First-principles data

compound & symmetry & system & method & static electronic refractive index (DFT+DMFT) & experimental value \\
\hline
Cr2(SO4)3 & R-3 & - & r2SCAN+DMFT at 600 K with no U on the anions, paramagnetic, at long wavelengths & 1.75 & - \\
tetragonal O6 Pb2 Ti1 V1 & #99 & double counting: following, bands: r2scan, kelvin: 600, wavelength: 633 & r2SCAN+DMFT at 600 K with no U on the anions, paramagnetic, at long wavelengths & 2.56 & - \\
ZnFeO(PO4) & Cc & - & PBEsol+DMFT at 600 K with no U on the anions, paramagnetic, at long wavelengths & 1.81 & - \\
Cr2MoO6 & P42/mnm & double counting: following, bands: r2scan, kelvin: 600, wavelength: 633 & r2SCAN+DMFT at 600 K with no U on the anions, paramagnetic, at long wavelengths & 2.92 & - \\
Mn2PtO6 & Pnnm & double counting: following, bands: pbesol, kelvin: 600, wavelength: 633 & PBEsol+DMFT at 600 K with no U on the anions, paramagnetic, at long wavelengths & 3.23 & - \\
orthorhombic iron monoxide & #40 & double counting: following, bands: pbesol, kelvin: 600, wavelength: 633 & PBEsol+DMFT at 600 K with no U on the anions, paramagnetic, at long wavelengths & 2.10 & FeO (Fm-3m): refractive index 2.32 (at 589 nm, approximate value) \\
rhombohedral nickel(II) tellurite & #148 & double counting: following, bands: r2scan, kelvin: 600, wavelength: 633 & r2SCAN+DMFT at 600 K with no U on the anions, paramagnetic, at long wavelengths & 2.03 & - \\
BaCo2Sb2O8 & R-3 & double counting: following, bands: pbesol, kelvin: 600, wavelength: 633 & PBEsol+DMFT at 600 K with no U on the anions, paramagnetic, at long wavelengths & 2.16 & - \\
rhombohedral copper chromium disulfide & #166 & - & r2SCAN+DMFT at 600 K with no U on the anions, paramagnetic, at long wavelengths & 3.21 & - \\
Ni2SiO4 & Pnma & - & r2SCAN+DMFT at 600 K with no U on the anions, paramagnetic, at long wavelengths & 1.77 & refractive index 2.019 (orthorhombic, at 589 nm, greatest principal value) \\
α-diiron trioxide & #167 & u: 5.0, double counting: following, bands: pbesol, kelvin: 600, wavelength: 633 & PBEsol+DMFT at 600 K with U = 5 eV and no U on the anions, paramagnetic, at long wavelengths & 2.17 & Fe2O3 (hematite, R-3c): refractive index 3.042 (at 589 nm) \\
cubic Bi2 Mn2 O7 & #227 & double counting: following, bands: pbesol, kelvin: 600, wavelength: 633 & PBEsol+DMFT at 600 K with no U on the anions, paramagnetic, at long wavelengths & 3.07 & - \\
Ta2VO6 & P42/mnm & u: 4.0, double counting: following, bands: r2scan, kelvin: 600, wavelength: 633 & r2SCAN+DMFT at 600 K with U = 4 eV and no U on the anions, paramagnetic, at long wavelengths & 2.34 & - \\
calcite-type VBO3 & R-3c & double counting: following, bands: r2scan, kelvin: 600, wavelength: 633 & r2SCAN+DMFT at 600 K with no U on the anions, paramagnetic, at long wavelengths & 2.07 & - \\
iron orthovanadate-II & - & double counting: following, bands: pbesol, kelvin: 600, wavelength: 633 & PBEsol+DMFT at 600 K with no U on the anions, paramagnetic, at long wavelengths & 2.28 & - \\
monoclinic O3 Pb1 V1 & #11 & double counting: following, bands: r2scan, kelvin: 600, wavelength: 633 & r2SCAN+DMFT at 600 K with no U on the anions, paramagnetic, at long wavelengths & 2.54 & - \\
orthorhombic lanthanum vanadium trioxide & - & double counting: following, bands: r2scan, kelvin: 600, wavelength: 633 & r2SCAN+DMFT at 600 K with a U on the anions, paramagnetic, at long wavelengths & 2.06 & - \\
triclinic Fe5 O12 Ti2 W1 & #1 & double counting: following, bands: pbesol, kelvin: 600, wavelength: 633 & PBEsol+DMFT at 600 K with no U on the anions, paramagnetic, at long wavelengths & 2.38 & - \\
NiV2O5 & Cmcm & double counting: fixed, bands: r2scan, kelvin: 600, wavelength: 633 & r2SCAN+DMFT at 600 K with no U on the anions and a fixed double counting, paramagnetic, at long wavelengths & 3.00 & - \\
CuCrSe2 & R3m & double counting: following, bands: r2scan, kelvin: 600, wavelength: 633 & r2SCAN+DMFT at 600 K with no U on the anions, paramagnetic, at long wavelengths & 3.78 & - \\
monoclinic O5 V1 Y2 & #15 & - & r2SCAN+DMFT at 600 K with no U on the anions, paramagnetic, at long wavelengths & 2.12 & - \\
orthorhombic Fe2 O4 Pb1 & #62 & double counting: following, bands: pbesol, kelvin: 600, wavelength: 633 & PBEsol+DMFT at 600 K with no U on the anions, paramagnetic, at long wavelengths & 2.45 & - \\
CuPtCrO4 & P4122 & double counting: following, bands: r2scan, kelvin: 600, wavelength: 633 & r2SCAN+DMFT at 600 K with no U on the anions, paramagnetic, at long wavelengths & 3.00 & - \\
monoclinic Nb3 O8 V3 & #11 & double counting: following, bands: r2scan, kelvin: 600, wavelength: 633 & r2SCAN+DMFT at 600 K with no U on the anions, paramagnetic, at long wavelengths & 3.21 & - \\